We ran r²SCAN on r²SCAN+rVV10 geometries on a C atom (in C10H9Ru; bonded to H, 2 C and Ru; one of 7 alike) of reacted RuCp2 (split into C10H9Ru (on Ru) and H (on Ru)) on bare Ru(0001) slab (surface coverage 0.99 nm⁻²) (remark: other products may be lower) and found that its ground-state q_Bader(C) is -0.15 e, its final-state partial charge on C from Bader analysis, including the charge of the core hole is -1.25 e, its change in adsorbate Bader electron population from the ground state to the core-hole state (overestimates electron transfer) is 0.79 and its CLS_max − CLS_min for C 1s over like atoms (initial state) is 0.23 eV.

When a C atom (in a molecule with no bond to the surface; bonded to H and 2 C; one of 5 alike) of intact adsorbed benzaldehyde on α-cristobalite SiO2(101) with 4.9 single silanols per nm² (coverage 0.61 per nm²) is calculated with r²SCAN on r²SCAN+rVV10 geometries, the ground-state q_Bader(C) is -0.02 e, the final-state partial charge on C from Bader analysis, including the charge of the core hole is -1.21 e, the change in adsorbate Bader electron population from the ground state to the core-hole state (overestimates electron transfer) is 0.07 and the CLS_max − CLS_min for C 1s over like atoms (initial state) is 0.28 eV.

We ran r²SCAN on r²SCAN+rVV10 geometries on a C atom (in C6H14N; bonded to 3 H and C; one of 4 alike) of the adsorbed product of the step SiH3(NiPr2) → SiH3* + NiPr2* on bare Mo(110) slab (surface coverage 0.89 nm⁻²) (remark: the product may have lower forms) and found that its ground-state q_Bader(C) is 0.02 e, its final-state partial charge on C from Bader analysis, including the charge of the core hole is -1.12 e, its change in adsorbate Bader electron population from the ground state to the core-hole state (overestimates electron transfer) is 0.56 and its CLS_max − CLS_min for C 1s over like atoms (initial state) is 0.06 eV.